Simulation summary

Formula; Symmetry; Theory; Remark; Mean electron effective mass [electron masses]
C3InLuN6; No. 161; r2SCAN; -; 0.88
CdZn2Se2Te; Cmc21; LDA; -; 0.07
MoN4Zn3; No. 121; PBEsol; doubtful; 0.61
Zr3Pt3GeSi2; Imm2; TASK; doubtful; 1.07
AuC4N4Rb3; No. 161; PBEsol; doubtful: two programs disagree under PBEsol; 3.10
Au2Cs3P2Rb; No. 6; PBEsol+D3(BJ); -; 0.26
AgCs2F6Na3; No. 5; TASK; -; 0.80
Cd2ISb; No. 122; PBEsol; -; 0.07